Simulation summary

- (0001) surface of LaF3, reaction La* + 3 F* + 2 NMe3(g) → La vacancy + LaF3(NMe3)2(g) at a top La atom (originally bonded to 9 F), periodic surface cell, 1.33 nm² in area: ωB97M-V//r2SCAN+rVV10 (remark: not checked against measurements) overall reaction energy per atom removed 4.39 eV